Formula & System & Method & Remark & Result \\
\hline
indium zinc oxide (amorphous, 1 In per 2 Zn) & O atom (bonded to 2 In and 2 Zn at 1.96 to 2.24 Å), melt-quench model no. 4, without defects & DFT-r2SCAN & such values missed their lab check; a learned potential made the glass & quadrupole coupling C_Q of ¹⁷O -1.67 MHz; field-gradient asymmetry η 0.70 \\
CdTe (space group F-43m) doped with 2.3×10²⁰ cm⁻³ N occupying 1.56% of the Te sublattice & neutral impurity under periodic boundary conditions, site-symmetry group -43m, cell constrained to the undoped r2SCAN+rVV10 lattice & DFT-r2SCAN & not checked against measurements & mean nearest-neighbor distance of N 2.184 Å; displacement of N from the lattice site 0.00 Å; mean nearest-neighbor distance of the replaced atom in the undoped host 2.822 Å \\